First-principles data

We ran HSE on V_Ga^{0} (site 3 of 3) in YFe6Ga6 (#71) (cell size N_atoms = 26) and found that its density of states within about 0.4 eV of the Fermi energy is 0.372 states/eV per atom, its spin polarization P close to the Fermi level is -11.72 %, its total magnetic moment per cell is 31.08 μB and its max. atomic spin moment m_s is 2.922 μB.
We ran BLYP on Ta3NbAs2P2 (Cm) and found that its density of states within about 0.4 eV of the Fermi energy is 0.219 states/eV per atom.
When a neutral O vacancy (site 4 of 4) in Ba2SrCr2O8 (R3m) (26-atom cell) is calculated with GGA-PBEsol, the density of states within about 0.4 eV of the Fermi energy is 0.386 states/eV per atom, the spin polarization P close to the Fermi level is 95.38 %, the total magnetic moment per cell is 6 μB and the max. atomic spin moment m_s is 1.905 μB.
We ran OFR2 on Ta_Sn^{0} in Ti2TaSn (#131) (cell size N_atoms = 32) and found that its density of states within about 0.4 eV of the Fermi energy is 1.244 states/eV per atom.
When Al_Co^{0} in Co2AgAl3 (#123) (cell size N_atoms = 24) is calculated with r²SCAN, the density of states within about 0.4 eV of the Fermi energy is 0.283 states/eV per atom, the spin polarization P close to the Fermi level is 10.25 %, the total magnetic moment per cell is 4.063 μB and the max. atomic spin moment m_s is 0.826 μB.
When In_La^{0} (site 3 of 5) in La14InAl (#123) (cell size N_atoms = 32) is calculated with HSE, the density of states within about 0.4 eV of the Fermi energy is 1.073 states/eV per atom.
When Pd2Zn3 (#166) is calculated with AM05 (remark: doubtful), the density of states within about 0.4 eV of the Fermi energy is 0.220 states/eV per atom.
When TaNb2MoS8 (#187) is calculated with r2SCAN+D3(BJ) (remark: doubtful), the density of states within about 0.4 eV of the Fermi energy is 0.311 states/eV per atom and the spin polarization P close to the Fermi level is -38.99 %.